DFT results

BeCd$_3$Te$_3$S (Cm), keeping the BeZn$_3$Te$_3$S lattice
functional: DFT (r2SCAN)
mean distance to the closest neighbouring atom: 2.302 Å
average of the 4 shortest interatomic distances from the Cd site: 2.637 Å

A15 V3Ga (Pm-3n), +5.4% shear strain between [110] and [001]
functional: DFT (r2SCAN)
mean distance to the closest neighbouring atom: 2.445 Å
d$_{min}$(V–first shell): 2.374 Å
longest V–X distance (X = first-shell neighbor): 3.066 Å